## Sc3PdGa5 (space group P-62m), Pb substituting for Ga (12-fold site), 20% Pb
HSE06 results
average DOS within approximately ±0.4 eV of the Fermi level: 0.342 states/eV per atom

## AuCu5Sn3Bi3 (space group P3m1), Ag substituting for Cu (site 1 of 5), 1 in 15
optB86b-vdW results
average DOS within approximately ±0.4 eV of the Fermi level: 0.397 states/eV per atom

## A15 niobium-germanium, scandium substituting for germanium ($\mathrm{Sc_{Ge}}$), 1 in 8
PBEsol results
average DOS within approximately ±0.4 eV of the Fermi level: 1.011 states/eV per atom

## intermetallic Zr$_{6}$RuBi$_{2}$ (space group P31m), scandium substituting for zirconium ($\mathrm{Sc_{Zr}}$) (13-fold site), 1 in 18
LDA results
average DOS within approximately ±0.4 eV of the Fermi level: 0.935 states/eV per atom

## intermetallic Ru$_{3}$NiAl$_{4}$ (space group Pmmm)
HLE17 results
average DOS within approximately ±0.4 eV of the Fermi level: 0.408 states/eV per atom

## ZrCo$_{3}$Si$_{2}$ (zirconium cobalt silicide) (space group C2/m), neutral zirconium-on-cobalt antisite defect ($\mathrm{Zr_{Co}}$) (site 1 of 5), 36-atom cell
r2SCAN+rVV10 results
average DOS within approximately ±0.4 eV of the Fermi level: 0.601 states/eV per atom

## Lu$_{3}$TlC (lutetium thallium carbide) (space group Pm$\bar{3}$m), silicon substituting for carbon ($\mathrm{Si_{C}}$), 1 in 8
TM results
remark: doubtful
average DOS within approximately ±0.4 eV of the Fermi level: 0.299 states/eV per atom

## 2H Cu$_{3}$Al martensite, sodium substituting for aluminum ($\mathrm{Na_{Al}}$), 25% Na
HSE12 results
average DOS within approximately ±0.4 eV of the Fermi level: 0.216 states/eV per atom

## NaCl-type indium monoselenide, lutetium substituting for indium ($\mathrm{Lu_{In}}$), 1 in 16
r2SCAN-L results
average DOS within approximately ±0.4 eV of the Fermi level: 0.420 states/eV per atom

## intermetallic Zr$_{4}$FeGa (space group P4/mcc)
r²SCAN results
average DOS within approximately ±0.4 eV of the Fermi level: 1.079 states/eV per atom

## intermetallic Ca$_{2}$PtAl$_{3}$ (space group R$\bar{3}$m), magnesium substituting for calcium ($\mathrm{Mg_{Ca}}$), 25% Mg
r²SCAN results
average DOS within approximately ±0.4 eV of the Fermi level: 0.386 states/eV per atom

## InGa4N4Sb (space group Cm)
r²SCAN results
remark: doubtful
average DOS within approximately ±0.4 eV of the Fermi level: 0.109 states/eV per atom

## intermetallic TaMo$_{7}$ (space group P4/mmm)
r2SCAN+SOC results
average DOS within approximately ±0.4 eV of the Fermi level: 0.487 states/eV per atom

## Hf5TiN5 (space group C2/m), neutral N vacancy (site 2 of 3), 33-atom cell
HSE06 results
average DOS within approximately ±0.4 eV of the Fermi level: 0.322 states/eV per atom

## iron monoboride (space group Cmcm), silver substituting for iron ($\mathrm{Ag_{Fe}}$), 1 in 12
PBEsol results
average DOS within approximately ±0.4 eV of the Fermi level: 0.750 states/eV per atom
spin polarization near E$_{F}$: -47.85 %
total magnetic moment per cell: 10.29 μ_B
highest spin moment of any atom: 1.110 μ_B

## L21 CrRu$_{2}$Sn
LDA results
remark: not the ground state
average DOS within approximately ±0.4 eV of the Fermi level: 0.686 states/eV per atom
spin polarization near E$_{F}$: 88.46 %
highest spin moment of any atom: 2.216 μ_B
MCA energy (positive for easy-axis anisotropy): 0.000 meV per atom
uniaxial magnetocrystalline anisotropy constant K$_{u}$ (positive for easy axis): 0.000 MJ/m³
M$_{orb}$ for the most magnetic atomic species: -0.006 μ_B

## intermetallic ScTi$_{2}$Fe$_{3}$ (space group P4/mmm), tantalum substituting for titanium ($\mathrm{Ta_{Ti}}$), 1 in 8
HSE06 results
average DOS within approximately ±0.4 eV of the Fermi level: 0.237 states/eV per atom

## intermetallic Fe$_{6}$PtNi$_{2}$ (space group C2/m)
PBEsol results
average DOS within approximately ±0.4 eV of the Fermi level: 1.044 states/eV per atom
spin polarization near E$_{F}$: -16.92 %
highest spin moment of any atom: 2.611 μ_B

## GeSi$_{6}$C (space group Pmm2), neutral silicon vacancy defect ($\mathrm{Vac_{Si}}$) (site 4 of 6), 32-atom cell
GFN1-xTB (tight binding) results
average DOS within approximately ±0.4 eV of the Fermi level: 0.240 states/eV per atom

## Fe$_{8}$Al$_{5}$ZnGe$_{2}$ (iron aluminum zinc germanide) (space group I4mm), middle pair
PBEsol results
average DOS within approximately ±0.4 eV of the Fermi level: 1.041 states/eV per atom
spin polarization near E$_{F}$: -47.29 %
total magnetic moment per cell: 9.106 μ_B
highest spin moment of any atom: 1.101 μ_B
E(pair) − E(isolated defects): -0.039 eV

## intermetallic ZrCo$_{2}$Al (space group Fm$\bar{3}$m), titanium substituting for zirconium ($\mathrm{Ti_{Zr}}$), 1 in 8
LDA results
average DOS within approximately ±0.4 eV of the Fermi level: 0.716 states/eV per atom
spin polarization near E$_{F}$: 13.60 %
total magnetic moment per cell: 5.287 μ_B
highest spin moment of any atom: 0.367 μ_B

## Nb$_{8}$RhCo$_{2}$Sb$_{4}$ (niobium rhodium cobalt antimonide) (space group I$\bar{4}$2m), neutral rhodium-on-niobium antisite defect ($\mathrm{Rh_{Nb}}$), 30-atom cell
r²SCAN results
average DOS within approximately ±0.4 eV of the Fermi level: 0.712 states/eV per atom

## intermetallic Ta$_{2}$Pt$_{9}$Ag (space group P4/mmm), neutral platinum vacancy defect ($\mathrm{Vac_{Pt}}$) (site 2 of 4), 24-atom cell
r²SCAN results
average DOS within approximately ±0.4 eV of the Fermi level: 0.389 states/eV per atom

## Hf2Ta2Se2TeS5 (space group Cm)
HSE06 results
average DOS within approximately ±0.4 eV of the Fermi level: 0.308 states/eV per atom